First-principles data

Formula	Symmetry	Theory	Average volume per atom [Å³/atom]
LaCo₁₂B₆	R-3m	DFT-r2SCAN	10.0
Be₃(AsO₄)₂	C2/c	DFT-r2SCAN	10.6